HSE06 run on baddeleyite-type hafnium dioxide, interstitial W atom, total magnetization (μB): 0 for q = 0, 1 for q = -1 (remark: the spin is unsure; a lower electronic state was found; the host also self-traps holes; such energies were too low in their lab check) finished: photon energy of vertical emission on hole capture at charge -1, if radiative = 4.03 eV